Simulation summary

Task: estimate the r²SCAN+rVV10, with faces that a learned potential relaxed and DFT didn't result for Na<sub>3</sub>AsTe<sub>3</sub> (space group P2<sub>1</sub>3).
Answer: formation energy of a 5 nm particle, from slabs that a learned potential relaxed and DFT didn't -0.644 eV per atom

Task: estimate the r²SCAN, with faces that a learned potential relaxed and DFT didn't result for Fe<sub>4</sub>BSb<sub>2</sub> (space group I4/mcm).
Answer: formation energy of a 5 nm particle, from slabs that a learned potential relaxed and DFT didn't 0.150 eV per atom

Task: estimate the r²SCAN+rVV10, with faces that a learned potential relaxed and DFT didn't result for CuLi<sub>2</sub>SbS<sub>4</sub> (space group I-42m).
Answer: formation energy of a 5 nm particle, from slabs that a learned potential relaxed and DFT didn't -0.669 eV per atom

Task: estimate the r²SCAN, with faces that a learned potential relaxed and DFT didn't result for Ni<sub>7</sub>Te (space group I4/m).
Answer: formation energy of a 5 nm particle, from slabs that a learned potential relaxed and DFT didn't 0.174 eV per atom

Q: What does r²SCAN, with faces that a learned potential relaxed and DFT didn't give for cubic Y2O3 (space group Ia-3)?
A: The formation energy of a 5 nm particle, from slabs that a learned potential relaxed and DFT didn't is -3.712 eV per atom.

Task: estimate the r²SCAN+rVV10, with faces that a learned potential relaxed and DFT didn't result for SnCs<sub>2</sub>Te<sub>4</sub> (space group P-1).
Answer: formation energy of a 5 nm particle, from slabs that a learned potential relaxed and DFT didn't -0.678 eV per atom

Q: What does r²SCAN+rVV10, with faces that a learned potential relaxed and DFT didn't give for Na3Ba4SiO (space group I4/mcm) (face: (0 0 1))?
A: The formation energy of a 5 nm particle, from slabs that a learned potential relaxed and DFT didn't is -0.637 eV per atom.

Task: estimate the r²SCAN, with faces that a learned potential relaxed and DFT didn't result for Zn<sub>4</sub>Hg<sub>4</sub>Fe<sub>17</sub>Mg (space group P4/m).
Answer: formation energy of a 5 nm particle, from slabs that a learned potential relaxed and DFT didn't 0.278 eV per atom